Simulation summary

| compound | case | theory | remark | EB, positive when bound, relative to interstitial F 5.2 Å deep in amorphous La2O3, EF = E_VBM of amorphous La2O3 [eV] |
|---|---|---|---|---|
| V_O + F near the interface of a-La2O3 on a-SiO2 | 1.8 angstroms inside the La2O3 (amorphous) from interface 1 | hybrid DFT (HSE06) | one site in one model; the defect moves or rebonds away from this site; a lower structure may be missing; includes a wider rearrangement of the stack; an unsure charge correction; not checked against measurements | 3.03 |